At the r2SCAN meta-GGA level, a (101) slab of tetragonal C2 N1 Zr6 in P42/mnm, tetragonal (slab thickness = 9.5 Å) shows a density of states within about 0.2 eV of the Fermi level of 0.678 states/eV per atom.
At the r2SCAN meta-GGA level, the (110) surface of Ru4Ni in Immm (8.6 Å film) shows a density of states within about 0.2 eV of the Fermi level of 1.348 states/eV per atom.
According to DFT-LDA, the (11-20) surface of Ca2AgAuAs2 in P-6m2 (6.6 Å film) has a density of states within about 0.2 eV of the Fermi level of 0.139 states/eV per atom.
According to r2SCAN+rVV10, the (110) surface of WPt5Zn4 in P4/mmm (5.9 Å film) has a density of states within about 0.2 eV of the Fermi level of 0.403 states/eV per atom.
At the DFT (PBEsol) level, orthorhombic Cu3 Hf1 Zr1 in Cmcm, orthorhombic shows a density of states within about 0.2 eV of the Fermi level of 0.647 states/eV per atom, a shear modulus (Hill average) of 48.09 GPa, a Young's modulus (Hill average) of 128.8 GPa, a Poisson's ratio (Hill average) of 0.339, a longitudinal speed of sound in a polycrystal of 4.462 km/s and a transverse speed of sound in a polycrystal of 2.203 km/s.
At the DFT (PBEsol) level, a (010) slab of monoclinic Al1 C4 Nb2 Ti1 in C2/m, monoclinic (slab thickness = 7.7 Å) shows a density of states within about 0.2 eV of the Fermi level of 0.379 states/eV per atom.
According to HSEsol, BaMg2AgSi in I4mm has a density of states within about 0.2 eV of the Fermi level of 0.376 states/eV per atom.
At the HSE06 hybrid DFT level, the (11-20) surface of LaCo2 in P6/mmm (5.8 Å film) (remark: doubtful: the cells may be in different spin or electronic states, so their differences needn't come from the stated change) shows a density of states within about 0.2 eV of the Fermi level of 0.264 states/eV per atom, a spin polarisation near the Fermi level of -1.43 % and a largest spin moment on one atom of 1.974 μB.